Calculated properties

| formula | system | functional | remark | result |
|---|---|---|---|---|
| low-k organosilicate glass (SiCOH) with a 1:3 CH3:Si ratio (Si$_{30}$C$_{10}$O$_{55}$H$_{30}$ supercell) | reaction Si-CH3 + H2S → Si-SH + CH4 of one molecule with one Si-CH3 bond, at one 1.84 Å bond picked as typical, with the attacked Si bonded to 3 O and 1 C, and the leaving C to 3 H and 1 Si at angles of 107°, 113° and 114° to the bond | transition-state theory on r²SCAN+rVV10 | not checked against measurements; the glass is a bond-switching model; no tunnelling or back reaction | log10 of the prefactor in s⁻¹ (including the zero-point term, 25 °C) 11.5; log10 of the rate constant in s⁻¹ (once the molecule is beside the bond, 400 °C) -9.0; log10 of the rate per bond in s⁻¹ (in equilibrium with the gas at 1 bar, 400 °C) -12.2; log10 of the prefactor in s⁻¹ (including the zero-point term, 400 °C) 11.1; log10 of the rate constant in s⁻¹ (once the molecule is beside the bond, 900 °C) -0.6; log10 of the rate per bond in s⁻¹ (in equilibrium with the gas at 1 bar, 900 °C) -4.6 |
| porous organosilicate glass (SiCOH) with two methyl groups to three Si (modelled as Si27C18O45H54) | reaction Si-CH3 + H2S → Si-SH + CH4 of one molecule with one Si-CH3 bond, at one 1.84 Å bond picked for a low transition state, with the attacked Si bonded to 3 O and 1 C, and the leaving C to 3 H and 1 Si at angles of 111°, 111° and 111° to the bond | transition-state theory on r²SCAN+rVV10 | not checked against measurements; the glass is a bond-switching model; no tunnelling or back reaction | log10 of the prefactor in s⁻¹ (including the zero-point term, 900 °C) 11.5 |
| a-Ta$_2$O$_5$ | reaction Ta-O + H2S → Ta-SH + H-O of one molecule with one Ta-O bond, at one 2.02 Å bond picked as typical, with the attacked Ta bonded to 6 O, and the leaving O to 2 Ta at an angle of 167° to the bond | transition-state theory on r²SCAN+rVV10 | not checked against measurements; a learned potential made the glass; other bonds change too; includes the molecule's move from another atom, where it may react more easily; the attacked bond doesn't fully break; no tunnelling or back reaction | log10 of the prefactor in s⁻¹ (including the zero-point term, 25 °C) 14.5; log10 of the prefactor in s⁻¹ (including the zero-point term, 400 °C) 13.7; log10 of the prefactor in s⁻¹ (including the zero-point term, 900 °C) 13.5 |
| a-La$_2$Si$_2$O$_7$ | reaction Si-O + HF → Si-F + H-O of one molecule with one Si-O bond, at one 1.66 Å bond picked as typical, with the attacked Si bonded to 4 O, and the leaving O to 2 Si at an angle of 118° to the bond | transition-state theory on r²SCAN+rVV10 | not checked against measurements; a learned potential made the glass; other bonds change too; the highest of 2 saddles; includes the molecule's move from another atom, where it may react more easily; rough, as the saddle's unstable mode wasn't resolved; the attacked bond doesn't fully break; no tunnelling or back reaction | log10 of the prefactor in s⁻¹ (including the zero-point term, 25 °C) 12.6; log10 of the prefactor in s⁻¹ (including the zero-point term, 400 °C) 12.7; log10 of the prefactor in s⁻¹ (including the zero-point term, 900 °C) 12.7 |
| amorphous Zr2Al2O7 | reaction Zr-O + NH3 → Zr-NH2 + H-O of one molecule with one Zr-O bond, at one 2.03 Å bond picked for a low transition state and for a low product, with the attacked Zr bonded to 7 O, and the leaving O to 1 Al and 2 Zr at angles of 104° and 129° to the bond | transition-state theory on r²SCAN+rVV10 | not checked against measurements; a learned potential made the glass; other bonds change too; includes the molecule's move from another atom, where it may react more easily; the attacked bond doesn't fully break; no tunnelling or back reaction | log10 of the prefactor in s⁻¹ (including the zero-point term, 25 °C) 14.9; log10 of the prefactor in s⁻¹ (including the zero-point term, 400 °C) 13.9; log10 of the prefactor in s⁻¹ (including the zero-point term, 900 °C) 13.7 |
| a-SiO$_2$ (1 OH per 6 Si, Si$_{36}$O$_{75}$H$_6$ supercell) | reaction Si-OH + CH3OH → Si-OCH3 + H2O of one molecule with one Si-OH bond, at one 1.61 Å bond picked as typical, with the attacked Si bonded to 4 O, and the leaving O to 1 H and 1 Si at an angle of 127° to the bond | transition-state theory on r²SCAN+rVV10 | not checked against measurements; the glass is a bond-switching model; the highest of 2 saddles; a higher saddle may lie on the way; no tunnelling or back reaction | log10 of the prefactor in s⁻¹ (including the zero-point term, 900 °C) 11.4 |